{"compound": "second intermediate along the pathway by which H₃PO₄ breaks the Si–O bond of Si(OSiH₃)₂(OCH₃)-OSiH₃ (a cluster representing SiO₂) in water", "system": "3 further explicit waters, etchant at 1 mol/L, associative path; at this point: adduct", "method": "B3LYP-D4/C-PCM", "length of the Si–O bond to the leaving group [Å]": 1.658}
{"compound": "the second transition state in the aqueous cleavage of the Si-O bond of Si(OH)2F-OSiH3 (a cluster model of SiO2) by H3PO4", "system": "6 further explicit waters, etchant at 1 mol/L, associative path; at this point: H transfer", "method": "B3LYP-D4/C-PCM", "length of the Si–O bond to the leaving group [Å]": 1.850, "absolute value of the imaginary frequency [cm-1]": 675}
{"compound": "intermediate in the aqueous cleavage of the Si-O bond of Si(NH2)2(OH)-OSiH3 (a cluster model of silicon oxynitride) by OH⁻ with N(CH3)4⁺", "system": "3 further explicit waters, etchant at 1 mol/L, its parts already together, associative path; at this point: adduct", "method": "B3LYP-D4/C-PCM", "length of the Si–O bond to the leaving group [Å]": 1.779}
{"compound": "second transition state in the aqueous cleavage of the Si-O bond of Si(CH3)F2-OSiH3 (a cluster model of a low-k organosilicate) by acid hydrolysis with H3O⁺", "system": "3 further explicit waters, etchant at 1 mol/L, associative path; at this point: H transfer", "method": "B3LYP-D4/C-PCM", "length of the Si–O bond to the leaving group [Å]": 1.830, "absolute value of the imaginary frequency [cm-1]": 372}